First-principles data

Within r²SCAN+rVV10 with PBEsol's Born charges and ε∞, a superlattice of alternating (111) layers of perovskite BaTiO$_{3}$ and CaTiO$_{3}$ (2 and 2 cation planes in turn, stress-free, space group R3, pseudocubic axes a ≤ b ≤ c, single domain at 0 K and fixed strain) (remark: this method missed its lab check; the cell is polar, so this may be a frozen ferroelectric's response) is found to have a mean static relative permittivity of 73.5, a cross-plane static dielectric constant κ of 50.5, an a-axis static dielectric constant of 73.5, a total (electronic + ionic) dielectric constant along b of 73.5 and a c-axis static dielectric constant of 73.5. a Ga vacancy near the Al$_{2}$SiO$_{5}$/GaN(0001) interface (0.8 Å into GaN from interface 1, Ga-face GaN (0001) / Al$_{2}$SiO$_{5}$, mixed 3 N, 1 O coordination) was studied in r2SCAN (remark: one site in one model; one charge is only metastable; the defect moves or rebonds away from this site; includes a wider rearrangement of the stack; not converged with the cell's size; the same calculation in HSE06 missed its lab check), where its defect transition level (+4/+3) above E$_{V}$ of GaN equals -0.48 eV. the reaction RhCl(PF3)2* → Rh(PF3)2* + Cl* on Rh(111) precovered with 5.1 C2H5 per nm² (1.57 nm² cell) was studied in harmonic transition-state theory on rev-vdW-DF2 (remark: this method missed its lab check on clean surfaces' barriers; the barrier may be too high, as the path starts above the reactants' lowest state; no saddle was found on the path; may be too fast, as any rise to the separated fragments isn't counted), where its log10 k$_{fwd}$ (s⁻¹) at 200 °C equals 10.0, its log10 k$_{fwd}$ (s⁻¹) at 300 °C equals 10.6, its log10 k$_{fwd}$ (s⁻¹) at 400 °C equals 11.1 and its log10 of the reactive sticking coefficient at 300 °C, neglecting site blocking by the layer equals 0.0. Within rev-vdW-DF2//r²SCAN+rVV10, the reaction Pb (adatom) + Si (top layer) → Pb (top layer) + Si (adatom) (incorporation of an adatom) on bare Si(001)-(2×1) surface, biaxial strain −3.0% (2.22 nm² surface cell) (remark: not checked against measurements) is found to have a ΔE of incorporation (negative = energetically favorable) of 0.42 eV. The etch step (*N)SiF3 + Cl(g) → *N• + SiClF3(g) (Cl• breaking the last Si-N back bond, from the Si side; once the site has reacted with 2 HF) on amorphous Si3N4 with 4.3 F and 4.3 NH per nm² (one Si at the site coordinated before the step to F at 1.57, 1.58 and 1.58 Å and N at 1.67 Å, 1.16 nm² simulation cell) was studied in rev-vdW-DF2//r²SCAN+rVV10 (remark: not checked against measurements; one patch of a glass that a learned potential made; one site of one small amorphous model; the surface is metastable, as it has a lower form; without the halogen atom's spin-orbit coupling), where its E$_{ads}$ before reaction (negative = bound) equals -1.26 eV. K substituting for Cu in amorphous Cu$_{50}$Ta$_{50}$ (site average) was studied in PBEsol on r²SCAN geometries (remark: not checked against measurements; a learned potential made the glass; only 2 sites gave a value), where its substitutional formation energy referenced to bulk K and bulk Cu equals 5.03 eV. C on Se's site beside C on Se's site across the layer in free-standing monolayer 2H-WSe2 was studied in r²SCAN+rVV10 + SOC (remark: such values missed their lab check), where its (0/-) CTL above the VBM equals 0.49 eV, its (0/-) CTL below the CBM equals 0.92 eV, its CTL (0/-1) w.r.t. vacuum equals -4.60 eV, its (-/2-) CTL above the VBM equals 1.46 eV, its (-/2-) CTL below the CBM equals -0.05 eV and its CTL (-1/-2) w.r.t. vacuum equals -3.63 eV. Within r²SCAN on HSE06 geometries, Mg on C's site next to Sn on C's site in C (Fd-3m) (charge -1, spin 1/2, about C1 symmetry) is found to have a total spin-up minus spin-down population of the C atoms of 0.98 electrons, a total spin-up minus spin-down population of the Mg atoms of 0.01 electrons and a total spin-up minus spin-down population of the Sn atoms of 0.01 electrons. Within DD-r²SCAN, the complex formed by O-site S and a H interstitial defect (S$_{\mathrm{O}}$–H$_{\mathrm{i}}$) in monoclinic hafnium oxide (P2$_{1}$/c) (most stable geometry for each charge state) (remark: not checked against measurements) is found to have a lowest of the three principal elastic dipole components, charge +3, Fermi level pinned to the VBM (positive = lattice dilation) of 5.7 eV, a middle eigenvalue of the elastic dipole tensor, charge state +3, E$_{F}$ at the valence band maximum (positive for lattice expansion) of 13.8 eV and a largest principal value of the elastic dipole tensor in charge state +3 with the Fermi level at the VBM (positive for lattice expansion) of 23.7 eV. Within RPBE on rescaled r²SCAN geometries, a free-standing [2$\bar{1}$$\bar{1}$0] nanowire (d = 0.87 nm) of palladium silicide (P$\bar{6}$2m) (wire stoichiometry Pd$_{18}$Si$_{9}$, 27 atoms in the 1D unit cell, temperature 300 K, axial current flow) (remark: not checked against measurements; partly reconstructed from the ideal cut; very sensitive to the Fermi level) is found to have a ballistic Landauer conductance of 2.99 G₀, a ballistic electrical conductance divided by cross-section area of 0.383 ×10¹⁵ S/m², a specific ballistic conductance (G/A) divided by its bulk value of 1.07 and a conductivity ratio σ/σ$_{bulk}$ assuming equal, constant relaxation times of 0.893. A surface O atom (bonded to H and Zr, and to Hf of the adsorbate; 0.4 Å above the adsorbate-free surface's top heavy atom) beside intact adsorbed HfCp(NMe2)3 on hydroxylated m-ZrO$_{2}$($\bar{1}$11) at a bridging OH coverage of 4.5 nm⁻² (surface concentration Γ = 0.75 nm⁻²) was studied in r²SCAN+rVV10 (remark: partly dissociated, with a bond stretched by over 18%; at best metastable, as a reacted form is lower; a bond of the surface opens), where its O–H bond length equals 0.98 Å, its O–Zr bond length equals 2.11 Å and its O–Hf(ads) bond length equals 2.09 Å. the decomposition of surface-bound SiH$_{2}$I$_{2}$ to surface-bound SiHI$_{2}$ and H on Si-terminated MnP-type RhSi(011) (b < a < c) bearing a Cl precoverage of 8.8 per nm² (surface cell area 1.58 nm²) was studied in harmonic transition-state theory on optB88-vdW//rev-vdW-DF2 (remark: the same calculation in rev-vdW-DF2 missed its lab check on clean surfaces' barriers; no saddle, and the path may rise further), where its log10 k$_{fwd}$ (s⁻¹) at 200 °C equals 8.0, its log10 k$_{fwd}$ (s⁻¹) at 300 °C equals 8.9, its log10 k$_{fwd}$ (s⁻¹) at 400 °C equals 9.5 and its log10 of the reverse rate constant in s⁻¹ at 300 °C, per site at unit coverages equals 1.1. Within ωB97M-V/SMD//B3LYP-D4, HF$_{2}$⁻-induced splitting of Si(OH)$_{3}$-OSiH$_{3}$ (SiO$_{2}$ model cluster) at its Si–O bond under aqueous conditions (associative attack at 1 molar etchant, with 6 more water molecules included explicitly) (remark: this method missed its lab check) is found to have a free energy of the pre-reaction complex with respect to the isolated reactants at 25 °C of 10.8 kJ/mol, a first transition-state free energy referenced to the reactants at infinite separation (silicon–fluorine bond formation, 25 °C) of 56.1 kJ/mol, a ΔG(INT) vs. separated reactants (adduct, 25 °C) of 34.3 kJ/mol, a relative Gibbs energy of TS2 (Si-O cleavage and H transfer, 25 °C, separated reactants = 0) of 50.0 kJ/mol and a relative free energy of the product complex (PC) at 25 °C, with the sum of the isolated reactants set to zero of 15.8 kJ/mol. Within r²SCAN+rVV10, a single Si adatom on α-quartz SiO2(0001) with 9.7 geminal silanols per nm² (remark: this method missed its lab check on barriers; the adatom is only metastable, as it can react with the surface) is found to have an adatom migration barrier for hopping in the most favorable direction of 0.596 eV. Within TASK, Ti on the Si site near the interface of Si$_{4}$O$_{5}$N$_{2}$ on Si(001) (3.1 angstroms inside the silicon from interface 1) (remark: one site in one model) is found to have a thermodynamic charge-state transition energy (0/-1) from the top of the silicon valence band of 0.85 eV. a 2-atom Bi cluster on bare C54-TiSi2(001) (lowest form found, including any reaction with the surface) was studied in RPBE (remark: the same calculation in r2SCAN+rVV10 missed its lab check; it reacts with the surface, and a lower structure may well be missing; the thin slab distorts; the surface is metastable, as it has a lower form), where its per-atom dissociation energy of the supported cluster into isolated adatoms equals -0.33 eV and its per-atom atomisation energy of the adsorbed cluster into gas-phase atoms, leaving the clean slab equals 2.67 eV.